DFT results

Formula	System	Method	Remark	Width of a shear domain wall (Frenkel-Kontorova model) [nm]
antiparallel HfS2 bilayer undergoing an interlayer translation from the AbC AcB to the AbC BaC registry	biaxial strain ε = -4%, site order: bottom to top, uppercase = anion	rev-vdW-DF2	the same calculation in r2SCAN+rVV10 missed its lab check; sensitive to the choice of valence shells	4.91
parallel bilayer WSe2 on the sliding pathway with initial state AbA BcB and final state AbA CaC	P = 1 GPa along the layer normal, ABC notation starting at the bottom, uppercase for anion sites	LDA	the same calculation in r2SCAN+rVV10 missed its lab check	3.25
parallel bilayer WS2 on the sliding pathway with initial state AbA BcB and final state AbA CaC	biaxial strain ε = +2%, site order: bottom to top, uppercase = anion	rev-vdW-DF2	the same calculation in r2SCAN+rVV10 missed its lab check; sensitive to the choice of valence shells	3.90
bilayer InSe (parallel, AbbA BccB → AbbA CaaC sliding)	biaxial strain ε = -1%, site order: bottom to top, uppercase = anion	LDA	the same calculation in r2SCAN+rVV10 missed its lab check	3.40
an antiparallel bilayer of HfSe2 sliding from AbC AcB to AbC BaC stacking	at +4% biaxial strain, sites lettered from the bottom, anions in capitals	LDA	the same calculation in r2SCAN+rVV10 missed its lab check	4.44
antiparallel SnS2 bilayer undergoing an interlayer translation from the AbC AcB to the AbC BaC registry	P = 4 GPa along the layer normal, ABC notation starting at the bottom, uppercase for anion sites	optB86b-vdW	the same calculation in r2SCAN+rVV10 missed its lab check; sensitive to the choice of valence shells	2.00
R-type BN bilayer whose stacking order changes from Ab Bc to Ab Ca as one layer slides over the other	stacking listed bottom to top, anions in uppercase	rev-vdW-DF2	the same calculation in r2SCAN+rVV10 missed its lab check; sensitive to the choice of valence shells	6.95
parallel bilayer of MoSi2N4 sliding from AbBcBbA BcCaCcB to AbBcBbA CaAbAaC stacking	stacking listed bottom to top, anions in uppercase	r²SCAN+rVV10	this method missed its lab check	7.20